monoclinic ZrO2 (P21/c, #14), N at the O position complexed with C at the O position, charge 0, spin 1/2, on the O site with 4 Zr at a mean 2.21 Å and the O site with 3 Zr at a mean 2.09 Å, about C1 symmetry, nucleus: Zr with 6 O at 2.08 to 2.21 Å and 1 C at 2.46 Å, 3.04 Å from the atom with the most spin by r2SCAN on HSE06 geometries (remark: this charge is never the stable one; the isotropic part is numerically unsure by about 3 MHz; the isotropic part lacks core polarization; in a test radical the isotropic part was over 25% off the all-electron value) -> isotropic ⁹¹Zr hyperfine coupling a -57.2 MHz